{"compound": "tetragonal Cs2CuBr5", "space_group": "I4mm", "method": "r2SCAN+rVV10", "energy above the ground-state hull [meV per atom]": 40, "energy of cohesion [eV atom⁻¹]": 2.83, "volumetric mass density [g/cm3]": 4.27}
{"compound": "tetragonal SrAg2P2", "space_group": "I4/mmm", "method": "DFT-r2SCAN", "formation energy [eV atom⁻¹]": -0.51}
{"compound": "trigonal NaRaRhF6", "space_group": "P312", "method": "DFT-r2SCAN", "Rh–F nearest-neighbor distance [Å]": 1.99, "Na–F nearest-neighbor distance [Å]": 2.27, "Ra–F nearest-neighbor distance [Å]": 2.68}
{"compound": "monoclinic RbVO2(SeO4)·3H2O", "space_group": "P21", "method": "DFT-r2SCAN", "Se 4p orbital occupancy per atom": 1.4, "Se 4p-band center vs. VBM (occupied states) [eV]": -5.39, "O 2p orbital occupancy per atom": 4.9, "O 2p-band center vs. VBM (occupied states) [eV]": -2.44}
{"compound": "monoclinic Mn3O4(OH)2", "space_group": "C2/m", "method": "DFT-HSE06", "calculated Eg [eV]": 2.62}
{"compound": "SrMg14MnO16", "space_group": "Pmmm", "method": "r2SCAN+U", "mean atoms-in-molecules (AIM) basin volume for Sr [Å^3]": 12.9, "mean atoms-in-molecules (AIM) basin volume for Mg [Å^3]": 4.7, "mean atoms-in-molecules (AIM) basin volume for Mn [Å^3]": 9.0, "mean atoms-in-molecules (AIM) basin volume for O [Å^3]": 14.6}
{"compound": "monoclinic C6H4Cl2CuN2S", "space_group": "P21/m", "method": "r2SCAN+rVV10", "EFG Vzz (Cl) [×10²¹ V/m²]": 12.3, "electric field gradient asymmetry η at the chlorine nucleus": 0.46, "abs(CQ) for Cl [MHz]": 24.3, "highest zero-field quadrupole resonance frequency of the Cl nuclei [MHz]": 12.6}
{"compound": "monoclinic CsAgZrSeS2", "space_group": "P21/m", "method": "r2SCAN+rVV10", "energy above the ground-state hull [meV per atom]": 0.0, "energy of cohesion [eV atom⁻¹]": 4.52, "volumetric mass density [g/cm3]": 4.98}
{"compound": "monoclinic ZnW2O6", "space_group": "Cc", "method": "r2SCAN+U", "electron DOS mass mde [m_e]": 1.6, "effective density of states in the conduction band at room temperature [per cm³]": 5.1e+19, "energy difference from the first conduction band to the next with the same spin [eV]": 0.14, "separation between the spin-up and spin-down conduction band minima [eV]": 0.36, "effective mass of holes [m_e]": 5.8, "m*_DOS,h [m_e]": 6.6}
{"compound": "hexagonal Zr5Sb3As", "space_group": "P63/mcm", "method": "DFT-r2SCAN", "ωp [eV]": 3.17, "RMS Fermi velocity [×10⁵ m/s]": 3.48, "interconnect figure of merit ρλ [×10⁻¹⁶ Ω m²]": 18.6, "plasma frequency along the direction where it is lowest [eV]": 2.85, "maximum plasma frequency [eV]": 3.71, "figure of merit ρλ along the optimal transport axis [×10⁻¹⁶ Ω m²]": 13.8}
{"compound": "rhombohedral Nd2Ir7", "space_group": "R-3m", "method": "DFT-r2SCAN", "mean atoms-in-molecules (AIM) basin volume for Nd [Å^3]": 17.5, "mean atoms-in-molecules (AIM) basin volume for Ir [Å^3]": 18.1}
{"compound": "tetragonal Cs2Al2GeSi", "space_group": "P4mm", "method": "DFT-r2SCAN", "Al–Si nearest-neighbor distance [Å]": 2.60, "Al–Ge nearest-neighbor distance [Å]": 2.63, "Cs–Ge nearest-neighbor distance [Å]": 3.54, "Cs–Si nearest-neighbor distance [Å]": 3.55}
{"compound": "triclinic CaH4P2O8 (monocalcium phosphate)", "space_group": "P-1", "method": "DFT-r2SCAN", "conduction-band effective mass at 14° from [1−10] [m_e]": 0.51, "electron mass 4° off the c-axis [m_e]": 0.52, "conduction-band effective mass at 27° from [110] [m_e]": 0.53}
{"compound": "Sr6As3P", "space_group": "P21/c", "method": "r2SCAN+rVV10", "shear modulus [GPa]": 12.7, "elastic modulus [GPa]": 34.2, "Poisson's ratio": 0.34, "volumetric mass density [g/cm3]": 3.79, "bulk modulus [GPa]": 34.5, "elastic anisotropy index Aᵁ": 2.4}
{"compound": "rhombohedral BaIr2Cu", "space_group": "R3m", "method": "DFT-r2SCAN", "mean atoms-in-molecules (AIM) basin volume for Ba [Å^3]": 28.1, "mean atoms-in-molecules (AIM) basin volume for Ir [Å^3]": 24.1, "mean atoms-in-molecules (AIM) basin volume for Cu [Å^3]": 15.3}
{"compound": "tetragonal NdIr4B4", "space_group": "P42/n", "method": "DFT-r2SCAN", "reflectivity at 450 nm [%]": 45, "reflectivity at 550 nm [%]": 48, "reflectivity at 633 nm [%]": 48, "reflectivity at 650 nm [%]": 48}
{"compound": "ScTa2Ru3", "space_group": "P4/mmm", "method": "DFT-r2SCAN", "reflectivity at 450 nm [%]": 52, "reflectivity at 550 nm [%]": 52, "reflectivity at 633 nm [%]": 50, "reflectivity at 650 nm [%]": 50}
{"compound": "triclinic C12H17ClO3", "space_group": "P-1", "method": "DFT-r2SCAN", "Eg (r2SCAN, no SOC) [eV]": 3.94}
{"compound": "YMg2Co9", "space_group": "R-3m", "method": "DFT-r2SCAN", "calculated Eg [eV]": 0.00}
{"compound": "trigonal Dy2CBrCl", "space_group": "P3m1", "method": "r2SCAN+rVV10", "formation energy [eV atom⁻¹]": -1.73}
{"compound": "trigonal Cs3Rb2NaAs2", "space_group": "P3m1", "method": "r2SCAN+rVV10", "calculated Eg [eV]": 0.16}
{"compound": "monoclinic CH6N6O", "space_group": "P21/c", "method": "r2SCAN+rVV10", "EFG Vzz (C) [×10²¹ V/m²]": -1.83, "electric field gradient asymmetry η at the carbon nucleus": 0.68, "EFG Vzz (O) [×10²¹ V/m²]": 12.8, "electric field gradient asymmetry η at the oxygen nucleus": 0.59, "abs(CQ) for O [MHz]": 7.93, "highest zero-field quadrupole resonance frequency of the O nuclei [MHz]": 2.24}
{"compound": "trigonal Sc9Al3O2", "space_group": "P-3m1", "method": "DFT-r2SCAN", "average Sc Bader charge [e]": 1.20, "average Al Bader charge [e]": -2.33, "average O Bader charge [e]": -1.60}
{"compound": "rhombohedral Bi2S3 (bismuth(III) sulfide)", "space_group": "R-3c", "method": "r2SCAN+rVV10", "splitting of the top two valence bands [eV]": 0.24}
{"compound": "hexagonal La3ZnGa3Ge2", "space_group": "P-62m", "method": "DFT-r2SCAN", "unscreened plasma energy of the conduction electrons [eV]": 2.13, "minimum unscreened plasma energy over polarizations [eV]": 2.03, "lowest plasmon energy ħω_pl [eV]": 13.48, "absorptance averaged over the solar spectrum in the opaque limit [%]": 39, "visible transmittance T_vis at a film thickness of 10 nm [%]": 13, "width of the hyperbolic frequency range [eV]": 0.00}
{"compound": "triclinic Sr10Mg5WMo4O30", "space_group": "P-1", "method": "DFT-r2SCAN", "average Sr Bader charge [e]": 1.64, "average Mg Bader charge [e]": 1.76, "average W Bader charge [e]": 3.13, "average Mo Bader charge [e]": 2.87, "average O Bader charge [e]": -1.33}
{"compound": "BaYCuSi3", "space_group": "Fmmm", "method": "DFT-r2SCAN", "avg. Im ε_inter for λ from 800 to 2500 nm": 14}
{"compound": "orthorhombic LiScZrS4", "space_group": "Imma", "method": "DFT-r2SCAN", "EFG Vzz (Li) [×10²¹ V/m²]": -0.023, "electric field gradient asymmetry η at the lithium nucleus": 0.82, "abs(CQ) for Li [MHz]": 0.022, "highest zero-field quadrupole resonance frequency of the Li nuclei [MHz]": 0.012, "EFG Vzz (Sc) [×10²¹ V/m²]": 0.82, "electric field gradient asymmetry η at the scandium nucleus": 0.49}
{"compound": "orthorhombic ordered Au7Sn0.5Ge0.5", "space_group": "Amm2", "method": "DFT-r2SCAN", "calculated SOC-corrected band gap [eV]": 0.00}
{"compound": "tetragonal CoMnFeS4", "space_group": "P4122", "method": "DFT-r2SCAN", "abs(CQ) for Mn [MHz]": 4.42, "highest zero-field quadrupole resonance frequency of the Mn nuclei [MHz]": 1.23, "EFG Vzz (Fe) [×10²¹ V/m²]": -3.70, "electric field gradient asymmetry η at the iron nucleus": 0.69}
{"compound": "trigonal PdO2 (palladium dioxide)", "space_group": "P-3m1", "method": "r2SCAN+rVV10 shifted to the HSE06 gap", "ordinary index no at 589 nm (E ⊥ c)": 3.57, "refractive index along the c axis at 589 nm": 2.78}
{"compound": "La2PdPt3P4", "space_group": "P-4m2", "method": "DFT-r2SCAN", "avg. Im ε_inter for λ from 800 to 2500 nm": 26}